DFT results

KCuGeS3 (space group P2221, orthorhombic) was studied in r2SCAN meta-GGA, where its density equals 3.53 g/cm³, its energy above competing phases equals 46 meV/atom and its cohesive energy equals 3.63 eV/atom.
Within DFT (PBEsol), Na3LiNb4O12 (space group R-3, rhombohedral) is found to have a theoretical band gap of 4.08 eV.
Within HSE06 hybrid DFT, ZnGa3ON3 (space group P1, triclinic) is found to have a theoretical band gap of 2.65 eV.
Within r2SCAN meta-GGA, CuTiRuO6 (space group Pna21, orthorhombic) is found to have a volume of 10.1 Å³ per atom.